formula; system; method; remark; I–Al(surf) bond length [Å]; height relative to the topmost heavy atom of the surface before adsorption [Å]
clean α-Al₂O₃(0001); I atom (bonded to Al of the surface) of reacted SiI4 (split into I3Si (on Al and O) and I (on Al)), adsorbed at a surface density of 0.73 × 10¹⁴ per cm²; r2SCAN+rVV10; other products may be lower; 2.50; 3.2